First-principles data

Q: What does PBEsol give for the (0 0 1) face of InGaBi2 (space group P-4m2) (14.2 Å thick film) (remark: doubtful: it includes the strain energy of another functional's geometry)?
A: The E_surf is 0.32 J/m2.

Task: estimate the vdW-DF2 result for selenium incorporated on the sulfur sublattice (site 5 of 6) in HgZn2S3 (space group P3m1) (1-in-18 replacement) (remark: doubtful: it includes the strain energy of another functional's geometry).
Answer: substitution energy E_sub 0.71 eV